Sr$_{3}$Ca$_{4}$Cd$_{4}$Sb$_{4}$Te$_{5}$(0001) [#166] by r2SCAN+rVV10 => surface energy γ 0.6 J m-2